Simulation summary

unmodified cobalt (0001), ordered monolayer of the thiol C12H23F3S (R-SH → RS* + ½ H2, R = 12,12,12-trifluorododecyl), 3.17 molecules/nm², 1 per cell
functional: optB88-vdW on rev-vdW-DF2 geometries
remark: not checked against measurements
grafting energy per molecule from the vapour onto the ungrafted surface (favourable when negative): -3.10 eV

amorphous Al₂O₃ with 7.2×10¹⁴ OH/cm², reaction [C2H3O2]* + MoF6 → F* + [C2H3O2]MoF5* at a full inhibitor layer of acetic acid (bound by AcOH + OH* → C2H3O2* + H2O; 5.4 per nm²), supercell area of 1.11 nm²
functional: HSE06-D3(BJ)//r2SCAN+rVV10
remark: not checked against measurements; from a constrained structure, not a true saddle; one patch of a glass that a learned potential made; the constraint may raise the top; the reference layer relaxed to a lower form; the slab has a lower form
transition-state energy referenced to the reactants at infinite separation: 2.21 eV
ETS − EIS, with the adsorbed state as initial state (IS): 2.59 eV

MFM capacitor at V = 0 (film: Pca21 Hf₀.₅Zr₀.₅O₂ (001), both electrodes: Mo (110)), 8 cation planes thick, ordered alloy, at +1% biaxial strain, bcc Mo strained to fit the film, abrupt single-domain model, polarization counted from cubic fluorite, at the interface that the polarization points away from
functional: r2SCAN+rVV10
remark: not checked against measurements
areal density of Zr(film)–Mo(electrode) contacts: 13.6 per nm²
shortest Zr(film)–Mo(electrode) distance: 2.93 angstrom
average Zr(film)–Mo(electrode) contact distance: 3.40 angstrom

gas-phase dissociation SbMe2(NHMe) → SbMe2 + NHMe
functional: CCSD(T)//ωB97X-D3(BJ)
remark: not checked against measurements
BDE(0 K): 2.54 eV

AlHCl₂_ads → AlHCl_ads + Cl_ads on aluminum-terminated Al₃Ti(110)
functional: r2SCAN+rVV10//rev-vdW-DF2
remark: the same calculation in rev-vdW-DF2 missed its lab check
activation barrier relative to the adsorbed reactant: 0.37 eV
apparent activation barrier, referenced to the gas-phase reactant: -1.75 eV

the gas-phase dissociative ionization e⁻ + TiCl3(NMe2) → TiCl2(NMe2) + Cl⁺ + 2 e⁻
functional: PBE0-D3(BJ)//ωB97X-D3(BJ)
remark: not checked against measurements
thermodynamic threshold (T = 0 K): 17.04 eV

4H-SiC (P63mc), Ru on C's site, 4H polytype, quasi-cubic (k) C site, neutral, 1e20 defects/cm³, averaged over directions
functional: PBEsol (partly with r2SCAN force constants) + T-matrix and Boltzmann transport
remark: the same calculation in r2SCAN missed its lab check; from a small supercell, whose images affect the defect strongly
phonon thermal conductivity at 300 K with the defect's mass mismatch but unchanged force constants: 160 W m⁻¹ K⁻¹
lattice thermal conductivity κL at 300 K including only the force-constant perturbation of the defect: 206 W m⁻¹ K⁻¹

gaseous OH⁻, singlet, anion of: hydroxyl radical
functional: ωB97X-D3(BJ)
zero-point energy correction: 0.235 eV
harmonic vibrational wavenumber: 3790 cm⁻¹

zinc-blende SiGe, Cu_Si, alloy with ordered site occupancies, energetically preferred defect structure taken separately for each charge
functional: r2SCAN
remark: the spin is unsure; not checked against measurements
(-/2-) charge transition level above the VBM: 0.56 eV
pressure derivative of the (-1/-2) level position above the valence-band maximum: 8 meV/GPa
shift per unit pressure of the (-1/-2) trap depth measured from the conduction band edge, EC − ET: -25 meV/GPa

SiFN(CH₃)₂ on Ni/Si-terminated NiSi(111)
functional: r2SCAN+rVV10//rev-vdW-DF2
remark: the same calculation in rev-vdW-DF2 missed its lab check; the surface itself rearranges
ΔEf (references: CH₄(g), NH₃(g), SiH₄(g), HF(g), H₂(g)): -1.34 eV

elementary step MoI₂* + * → MoI* + I* on Mo(110)
functional: RPBE//rev-vdW-DF2
remark: a bond is so stretched that an adsorbate may be little more than its pieces
activation barrier relative to the adsorbed reactant: 0.40 eV

the aqueous cleavage of the Ge-O bond of Ge(OH)2F-OGe(OH)3 (a cluster model of GeO2) by H3PO4, 3 further explicit waters, etchant at 1 mol/L, associative path
functional: PBE0-D3(BJ)/SMD//B3LYP-D4
remark: this method missed its lab check
free energy of the pre-reaction complex with respect to the isolated reactants at 25 °C: -7.7 kJ mol⁻¹
Gibbs free energy change at 25 °C from the separated reactants to transition state 1 (Ge-O bond-forming step): 3.4 kJ mol⁻¹
ΔG(INT1, adduct) at 25 °C relative to separated reactants: -13.6 kJ mol⁻¹
ΔG(separated reactants → TS2) at 25 °C (H transfer): 8.2 kJ mol⁻¹
G_rel of intermediate 2 (adduct, 25 °C, reference: reactants at infinite separation): 2.5 kJ mol⁻¹
Gibbs energy ΔG of the Ge–O bond-breaking transition state TS3 at 25 °C referenced to infinitely separated reactants: 27.9 kJ mol⁻¹

InGaZnO₄ (amorphous, quench rate = 270 K/ps), Ga atom (bonded to 4 O; 3.15 Å from the defect) at an O vacancy holding one H (charge -1; as H on metal; the missing O was bonded to 2 In and 1 Ga; nearest metals In at 1.8 Å, Ga at 2.1 Å, In at 2.4 Å, In at 3.5 Å and Ga at 3.5 Å)
functional: r2SCAN
remark: such values missed their lab check; a learned potential made the glass; it may ionize in a larger cell; metals trap two of the electrons, and in HSE06 such forms are almost never as stable as charge +1
⁷¹Ga QCC (C_Q): 29.6 MHz
EFG tensor asymmetry: 0.39

perovskite-structured SrHfO₃, (001) film, 0% biaxial epitaxial strain, Pnma, apc ≤ bpc
functional: PBEsol
remark: the same calculation in r2SCAN+rVV10 missed its lab check; r2SCAN+rVV10 missed a lab check of how strain shifts anatase's soft mode
polar soft-mode frequency ωSM along a: 132 cm⁻¹
wavenumber of the soft transverse optical phonon polarised along b: 123 cm⁻¹
soft-mode wavenumber along c: 132 cm⁻¹
soft-mode fraction of the ionic dielectric constant along a: 0.11
soft-mode fraction of the ionic dielectric tensor component ε_ion,bb: 0.25
Δε_soft/ε_ion along c: 0.11

coincidence interface of Ir(111) with β-Si3N4(0001), 25:3 coincidence cell, rotation angle 30°, Si₃N₄ strained by 3.2% and 3.2%
functional: r2SCAN+rVV10
remark: not checked against measurements; an idealized interface
cleavage energy within the Ir, with the interfacial Ir layer remaining attached: 5.07 J/m2

bare Cu(111), C atom (bonded to 2 H, O and C) of intact adsorbed BuOH, coverage 1.14 per nm²
functional: r2SCAN on r2SCAN+rVV10 geometries
Bader charge on C in the ground state: 0.45 e
Bader charge on core-ionised C, counting the hole's positive charge: -0.63 e
Bader electrons gained by the adsorbate upon core-hole creation (overestimates the charge transfer): 0.39

Al₄Ca in amorphous form, quenched from the melt
functional: r2SCAN on PBEsol geometries
remark: a learned potential made the glass
DOS at the Fermi level: 0.39 states/(eV atom)
energy above the I4/mmm crystal: 0.128 eV/atom

Si₂N₂O/Si(001) interface, Si dangling bond (backed by three Si, a centre of the Pb family) with added H near the interface, 0.9 Å deep in Si, measured from interface 1
functional: r2SCAN
remark: one site in one model; shallow levels aren't counted; a lower structure may be missing
stable charge q for EV ≤ EF ≤ EC of Si: 0.00 e

alpha-quartz SiO2 (P3221), Pt on Si's site, net spin 1 μB at charge -1 and 0 μB at charge -2, in a metastable form at charge -2
functional: DD-r2SCAN
remark: such values missed their lab check
vertical emission energy for radiative capture of an electron by the defect in charge state -1: 2.27 eV
vertical excitation energy from the defect level to the CBM, initial charge state -2: 4.53 eV
Eem^vert (h⁺ capture, initial q = -2): 6.05 eV
vertical photoionisation energy for hole release from charge state -1: 8.31 eV

hydroxylated monoclinic HfO2(-111), with 2.3 terminal OH and 2.3 bridging OH per nm², C atom (bonded to H, 2 C and Ru; one of 5 alike) of intact adsorbed (2,4-dimethylpentadienyl)(ethylcyclopentadienyl)ruthenium, coverage 0.76 per nm²
functional: r2SCAN ΔSCF on r2SCAN+rVV10 geometries
remark: not checked against measurements
core-level C 1s binding-energy shift (relative to C bonded to H, 2 C and Ru in gaseous Ru(EtCp)(dmpd), 1.43, 1.43 and 2.19 Å from its heavy neighbours): 0.03 eV
initial-state part of the C 1s shift (relative to C bonded to H, 2 C and Ru in gaseous Ru(EtCp)(dmpd), 1.43, 1.43 and 2.19 Å from its heavy neighbours): 0.81 eV
final-state (screening) part of the C 1s shift (relative to C bonded to H, 2 C and Ru in gaseous Ru(EtCp)(dmpd), 1.43, 1.43 and 2.19 Å from its heavy neighbours): -0.78 eV

CaTl3 (Pm-3m), r2SCAN structure
functional: r2SCAN
areal ballistic conductance for transport normal to the (001) plane: 0.714 ×10¹⁵ S/m²
areal ballistic conductance for transport normal to the (110) plane: 0.750 ×10¹⁵ S/m²
areal ballistic conductance for transport normal to the (111) plane: 0.746 ×10¹⁵ S/m²

dissociative electron capture by gaseous BH(AsH₃) to form the BH⁻ anion and neutral AsH₃
functional: B2GP-PLYP-D3(BJ)//ωB97X-D3(BJ)
remark: not checked against measurements; a ground state's spin is unsure; a species has a lower, rearranged form; the neutral has a lower form
thermodynamic threshold (T = 0 K): 0.25 eV

isolated neutral Zn–Ta diatomic system, lowest-energy state found, ratio of the interatomic potential to the unscreened nuclear repulsion
functional: scalar-relativistic r2SCAN
remark: not checked against measurements; lacks spin-orbit coupling, which matters here
interatomic screening function at 1.6 Å separation: 0.000577
interatomic screening function at 1.8 Å separation: 0.000272
interatomic screening function at 2 Å separation: 0.000106
interatomic screening function at 2.2 Å separation: 1.2e-05
interatomic screening function at 2.4 Å separation: -3.29e-05
interatomic screening function at 2.6 Å separation: -4.79e-05

L12 CuAu₃, geometry optimized at the r²SCAN level
functional: r2SCAN + Boltzmann transport with a constant mean free path
remark: this method missed its lab check; the bands' parts of the mean Hall coefficient nearly cancel, so unequal scattering could change even its sign
effective carrier density derived from the magnitude of the averaged Hall coefficient at 295 K: 8.96 ×10²² cm⁻³
carrier Hall mobility normalised to a mean free path of 1 nm at 295 K: 0.681 cm2/V·s

nitrided SiO₂/Si(001), Si atom (bonded to 3 Si at 2.30 to 2.41 Å; 0.0 Å from the defect's centre; 1.0 Å into the Si from the interface) at a Si dangling bond (backed by three Si, a centre of the Pb family) (charge -1; 1.0 Å into the Si from the interface) in a stack
functional: HSE06 ΔSCF
remark: atoms' shifts narrowly missed their lab check; one small model of the interface; the frozen core made Si's shifts 12% too large in test molecules
Si 2p core-level shift relative to the mean binding energy inside defect-free Si: -1.31 eV

gaseous C2F3Br⁺, doublet, cation of: bromotrifluoroethylene
functional: ωB97X-D3(BJ)
least positive Hirshfeld spin population of any carbon atom: 0.27
most positive spin population of an individual carbon atom from Hirshfeld analysis: 0.28
Hirshfeld atomic spin population of bromine: 0.21

2H-WSe₂, Ti_W, 2H polytype, at the measured lattice, charge -2, atom: W with 6 Se at 2.52 to 2.53 Å, 3.3 Å from the defect
functional: r2SCAN
ground-state Bader charge of W: 1.05 e
Δq_Bader(W) relative to the pristine bulk: -0.03 e

IrO(OH)⁻ + O dissociation channel of isolated IrO₂(OH)⁻
functional: ωB97M-V//ωB97X-D3(BJ)
remark: not checked against measurements
energy of dissociation at 0 K: 4.68 eV

wurtzite GaN, Oᵢ, uncharged
functional: r2SCAN
shortest O–N interatomic distance: 1.46 angstrom
shortest O–Ga interatomic distance: 1.82 angstrom
separation of oxygen from its 2nd nearest neighbouring gallium atom: 1.95 angstrom
separation of oxygen from its 2nd nearest neighbouring nitrogen atom: 2.45 angstrom

Si₂H₆ surface species on an WSi₂(112) slab (tetragonal, Si-terminated)
functional: r2SCAN+rVV10//rev-vdW-DF2
remark: the same calculation in rev-vdW-DF2 missed its lab check
adsorption energy (negative values indicate binding): -0.38 eV
formation energy w.r.t. SiH₄(g) + H₂(g): -0.26 eV

AlMe3 adsorbed on fluorinated rutile SnO2(110), with 4.7 terminal F and 4.7 bridging F per nm², coverage 0.78 per nm², reacted: its Al on 2 F, rearranged, and in the adsorbate 1 Al-C bond opened and 1 C-C bond formed
functional: rev-vdW-DF2//r2SCAN+rVV10
remark: not checked against measurements; electrons probably enter the slab's conduction band, so it's sensitive to the cell and method; depends on the slab's thickness
reactive adsorption energy (against half a free Al2Me6 molecule): -3.93 eV

diamond cubic Si (Fd3̄m), Ge_Si–Crᵢ complex, charge +1, spin 5/2, about C2v symmetry, nucleus: Si with 3 Si at 2.33 to 2.41 Å, 1 Ge at 2.46 Å and 1 Cr at 2.49 Å, 2.49 Å from the atom with the most spin, mean of 2 alike
functional: r2SCAN on HSE06 geometries
integrated spin magnetization in the atom's Voronoi volume: 0.104 electrons